First-principles data

Task: estimate the DFT (r2SCAN) result for Mn3Co3AsSbP (space group P-6).
Answer: total magnetic moment per atom 1.4 Bohr magnetons per atom